1. Rh4Ni in I4/m: DFT-PBEsol (remark: without LO-TO splitting) top zone-centre optical mode 238 cm-1
2. Zr6ZnSb2 in P-62m: DFT-PBEsol (remark: without LO-TO splitting) top zone-centre optical mode 253 cm-1
3. LaRu2GeP in I4mm: PET-OMat-S (machine-learned potential) (remark: without LO-TO splitting) top zone-centre optical mode 348 cm-1
4. TaNb2C2 in R-3m: PET-OMat-S (machine-learned potential) (remark: without LO-TO splitting) top zone-centre optical mode 619 cm-1
5. Ag3MnF7 in Cm: DFT-PBEsol (remark: without LO-TO splitting) top zone-centre optical mode 580 cm-1
6. CrRh2 in P63/mmc: DFT-PBEsol (remark: without LO-TO splitting) top zone-centre optical mode 351 cm-1
7. Ca2MgS3 in Immm: DFT-PBEsol (remark: without LO-TO splitting) top zone-centre optical mode 279 cm-1
8. SrRhSn in P4/nmm: PET-OMAD-S (machine-learned potential) (remark: without LO-TO splitting) top zone-centre optical mode 194 cm-1
9. Ag3Zn3Al2 in C2/m: MACE-MPA-0 (machine-learned potential) (remark: without LO-TO splitting) top zone-centre optical mode 243 cm-1
10. Fr2WOCl5 in I4mm: PET-MAD-S 1.6 (machine-learned potential) (remark: without LO-TO splitting) top zone-centre optical mode 967 cm-1
11. Co4CuGa5 in P4/mmm: PET-OMat-S (machine-learned potential) (remark: without LO-TO splitting) top zone-centre optical mode 240 cm-1
12. LaNi4Zn2 in I4/mmm: MACE-MPA-0 (machine-learned potential) (remark: without LO-TO splitting) top zone-centre optical mode 242 cm-1